DFT results

We ran WC on a substitutional Hf impurity at the Zr site in orthorhombic ZrCuAl (space group Imma) (dopant: Hf, 25%) and found that its electronic DOS in a window of about ±0.4 eV centered on the Fermi energy is 0.936 states/eV per atom.